With r2SCAN+rVV10, we obtain for non-crystalline HfO2–ZrO2–Al2O3 (69.8 mol% HfO2, 26 mol% ZrO2, 4.2 mol% Al2O3) (remark: a learned potential made the glass; this method failed its lab check; its conductivities tend to be low) a thermal conductivity (Allen-Feldman, 600 K) of 1.05 W/m·K. With r2SCAN+rVV10, we obtain for amorphous Zr36Hf26Nb23Y15 oxide (remark: a learned potential made the glass; this method failed its lab check; its conductivities tend to be low) a thermal conductivity (Allen-Feldman, 600 K) of 1.09 W/m·K. With r2SCAN+rVV10, we obtain for non-crystalline Ge37Si18Se45 (at.%) (remark: a learned potential made the glass; this method failed its lab check; its conductivities tend to be low) a thermal conductivity (Allen-Feldman, 100 K) of 0.172 W/m·K, a thermal conductivity (Allen-Feldman, 150 K) of 0.187 W/m·K, a thermal conductivity (Allen-Feldman, 200 K) of 0.193 W/m·K, a thermal conductivity (Allen-Feldman, 250 K) of 0.197 W/m·K, a thermal conductivity (Allen-Feldman, 400 K) of 0.201 W/m·K and a thermal conductivity (Allen-Feldman, 500 K) of 0.202 W/m·K. Calculations on amorphous Si30Ge20Se31Te19 with r2SCAN+rVV10 (remark: a learned potential made the glass; this method failed its lab check; its conductivities tend to be low) yield a thermal conductivity (Allen-Feldman, 600 K) of 0.162 W/m·K. Calculations on amorphous Si59N36B5 at 2.596 g/cm³ with r2SCAN+rVV10 (remark: a learned potential made the glass; this method failed its lab check; its conductivities tend to be low) yield a thermal conductivity (Allen-Feldman, 100 K) of 0.432 W/m·K, a thermal conductivity (Allen-Feldman, 150 K) of 0.633 W/m·K, a thermal conductivity (Allen-Feldman, 200 K) of 0.766 W/m·K, a thermal conductivity (Allen-Feldman, 250 K) of 0.854 W/m·K, a thermal conductivity (Allen-Feldman, 400 K) of 0.986 W/m·K and a thermal conductivity (Allen-Feldman, 500 K) of 1.03 W/m·K. Calculations on non-crystalline Ge18Te27Se29S26 (at.%) with r2SCAN+rVV10 (remark: a learned potential made the glass; this method failed its lab check; its conductivities tend to be low) yield a thermal conductivity (Allen-Feldman, 600 K) of 0.137 W/m·K. With r2SCAN+rVV10, we obtain for non-crystalline Ge24As30Te26S20 (at.%) (remark: a learned potential made the glass; this method failed its lab check; its conductivities tend to be low) a thermal conductivity (Allen-Feldman, 100 K) of 0.138 W/m·K, a thermal conductivity (Allen-Feldman, 150 K) of 0.146 W/m·K, a thermal conductivity (Allen-Feldman, 200 K) of 0.149 W/m·K, a thermal conductivity (Allen-Feldman, 250 K) of 0.151 W/m·K, a thermal conductivity (Allen-Feldman, 400 K) of 0.153 W/m·K and a thermal conductivity (Allen-Feldman, 500 K) of 0.154 W/m·K. Calculations on non-crystalline Al2O3–SiO2–La2O3 (27.6 mol% Al2O3, 50.7 mol% SiO2, 21.6 mol% La2O3) with r2SCAN+rVV10 (remark: a learned potential made the glass; this method failed its lab check; its conductivities tend to be low) yield a thermal conductivity (Allen-Feldman, 600 K) of 0.915 W/m·K. With r2SCAN+rVV10, we obtain for non-crystalline Ge34As32Te34 (at.%) (remark: a learned potential made the glass; this method failed its lab check; its conductivities tend to be low) a thermal conductivity (Allen-Feldman, 100 K) of 0.142 W/m·K, a thermal conductivity (Allen-Feldman, 150 K) of 0.150 W/m·K, a thermal conductivity (Allen-Feldman, 200 K) of 0.153 W/m·K, a thermal conductivity (Allen-Feldman, 250 K) of 0.155 W/m·K, a thermal conductivity (Allen-Feldman, 400 K) of 0.157 W/m·K and a thermal conductivity (Allen-Feldman, 500 K) of 0.157 W/m·K. Calculations on non-crystalline Ga2O3–SnO2–ZnO–ZrO2 (33.3 mol% Ga2O3, 30.7 mol% SnO2, 24 mol% ZnO, 12 mol% ZrO2) with r2SCAN+rVV10 (remark: a learned potential made the glass; this method failed its lab check; its conductivities tend to be low) yield a thermal conductivity (Allen-Feldman, 100 K) of 0.462 W/m·K, a thermal conductivity (Allen-Feldman, 150 K) of 0.620 W/m·K, a thermal conductivity (Allen-Feldman, 200 K) of 0.728 W/m·K, a thermal conductivity (Allen-Feldman, 250 K) of 0.803 W/m·K, a thermal conductivity (Allen-Feldman, 400 K) of 0.922 W/m·K and a thermal conductivity (Allen-Feldman, 500 K) of 0.959 W/m·K. With r2SCAN+rVV10, we obtain for non-crystalline Ta2O5–Al2O3–Bi2O3 (59 mol% Ta2O5, 28 mol% Al2O3, 13 mol% Bi2O3) (remark: a learned potential made the glass; this method failed its lab check; its conductivities tend to be low) a thermal conductivity (Allen-Feldman, 600 K) of 0.761 W/m·K. Calculations on non-crystalline Ge22Sb13Se21S44 (at.%) with r2SCAN+rVV10 (remark: a learned potential made the glass; this method failed its lab check; its conductivities tend to be low) yield a thermal conductivity (Allen-Feldman, 100 K) of 0.141 W/m·K, a thermal conductivity (Allen-Feldman, 150 K) of 0.155 W/m·K, a thermal conductivity (Allen-Feldman, 200 K) of 0.162 W/m·K, a thermal conductivity (Allen-Feldman, 250 K) of 0.166 W/m·K, a thermal conductivity (Allen-Feldman, 400 K) of 0.170 W/m·K and a thermal conductivity (Allen-Feldman, 500 K) of 0.172 W/m·K. Calculations on non-crystalline ZnO–GeO2 (74 mol% ZnO, 26 mol% GeO2) with r2SCAN+rVV10 (remark: a learned potential made the glass; this method failed its lab check; its conductivities tend to be low) yield a thermal conductivity (Allen-Feldman, 600 K) of 0.789 W/m·K. Calculations on non-crystalline C35H34Si31 (2.326 g/cc) with r2SCAN+rVV10 (remark: a learned potential made the glass; this method failed its lab check; its conductivities tend to be low) yield a thermal conductivity (Allen-Feldman, 100 K) of 0.381 W/m·K, a thermal conductivity (Allen-Feldman, 150 K) of 0.592 W/m·K, a thermal conductivity (Allen-Feldman, 200 K) of 0.748 W/m·K, a thermal conductivity (Allen-Feldman, 250 K) of 0.864 W/m·K, a thermal conductivity (Allen-Feldman, 400 K) of 1.07 W/m·K and a thermal conductivity (Allen-Feldman, 500 K) of 1.14 W/m·K. With r2SCAN+rVV10, we obtain for amorphous Ge36Sn5Te59 (remark: a learned potential made the glass; this method failed its lab check; its conductivities tend to be low) a thermal conductivity (Allen-Feldman, 600 K) of 0.160 W/m·K. Calculations on non-crystalline HfO2–MgO (58 mol% HfO2, 42 mol% MgO) with r2SCAN+rVV10 (remark: a learned potential made the glass; this method failed its lab check; its conductivities tend to be low) yield a thermal conductivity (Allen-Feldman, 600 K) of 1.00 W/m·K. With r2SCAN+rVV10, we obtain for amorphous Hf79Zr15Ba6 oxide (remark: a learned potential made the glass; this method failed its lab check; its conductivities tend to be low) a thermal conductivity (Allen-Feldman, 600 K) of 0.956 W/m·K. With r2SCAN+rVV10, we obtain for non-crystalline Ge49Te11Se40 (at.%) (remark: a learned potential made the glass; this method failed its lab check; its conductivities tend to be low) a thermal conductivity (Allen-Feldman, 600 K) of 0.196 W/m·K. With r2SCAN+rVV10, we obtain for non-crystalline ZnO–SiO2–SnO2 (57 mol% ZnO, 22 mol% SiO2, 21 mol% SnO2) (remark: a learned potential made the glass; this method failed its lab check; its conductivities tend to be low) a thermal conductivity (Allen-Feldman, 100 K) of 0.428 W/m·K, a thermal conductivity (Allen-Feldman, 150 K) of 0.550 W/m·K, a thermal conductivity (Allen-Feldman, 200 K) of 0.629 W/m·K, a thermal conductivity (Allen-Feldman, 250 K) of 0.682 W/m·K, a thermal conductivity (Allen-Feldman, 400 K) of 0.766 W/m·K and a thermal conductivity (Allen-Feldman, 500 K) of 0.793 W/m·K. Calculations on non-crystalline As28Sb36Se36 (at.%) with r2SCAN+rVV10 (remark: a learned potential made the glass; this method failed its lab check; its conductivities tend to be low) yield a thermal conductivity (Allen-Feldman, 600 K) of 0.168 W/m·K. With r2SCAN+rVV10, we obtain for non-crystalline Ga2O3–Ta2O5–HfO2 (30.5 mol% Ga2O3, 25.8 mol% Ta2O5, 43.8 mol% HfO2) (remark: a learned potential made the glass; this method failed its lab check; its conductivities tend to be low) a thermal conductivity (Allen-Feldman, 600 K) of 0.867 W/m·K. Calculations on non-crystalline La0.61Al0.39O1.19N0.21 with r2SCAN+rVV10 (remark: a learned potential made the glass; this method failed its lab check; its conductivities tend to be low) yield a thermal conductivity (Allen-Feldman, 100 K) of 0.391 W/m·K, a thermal conductivity (Allen-Feldman, 150 K) of 0.535 W/m·K, a thermal conductivity (Allen-Feldman, 200 K) of 0.635 W/m·K, a thermal conductivity (Allen-Feldman, 250 K) of 0.703 W/m·K, a thermal conductivity (Allen-Feldman, 400 K) of 0.807 W/m·K and a thermal conductivity (Allen-Feldman, 500 K) of 0.839 W/m·K. With r2SCAN+rVV10, we obtain for amorphous Si92Ge8 oxide (remark: a learned potential made the glass; the cells have voids; this method failed its lab check; its conductivities tend to be low) a thermal conductivity (Allen-Feldman, 100 K) of 0.446 W/m·K, a thermal conductivity (Allen-Feldman, 150 K) of 0.617 W/m·K, a thermal conductivity (Allen-Feldman, 200 K) of 0.734 W/m·K, a thermal conductivity (Allen-Feldman, 250 K) of 0.819 W/m·K, a thermal conductivity (Allen-Feldman, 400 K) of 0.970 W/m·K and a thermal conductivity (Allen-Feldman, 500 K) of 1.03 W/m·K. With r2SCAN+rVV10, we obtain for amorphous Si62B30C8 at 2.505 g/cm³ (remark: a learned potential made the glass; this method failed its lab check; its conductivities tend to be low) a thermal conductivity (Allen-Feldman, 100 K) of 0.429 W/m·K, a thermal conductivity (Allen-Feldman, 150 K) of 0.595 W/m·K, a thermal conductivity (Allen-Feldman, 200 K) of 0.695 W/m·K, a thermal conductivity (Allen-Feldman, 250 K) of 0.757 W/m·K, a thermal conductivity (Allen-Feldman, 400 K) of 0.841 W/m·K and a thermal conductivity (Allen-Feldman, 500 K) of 0.864 W/m·K.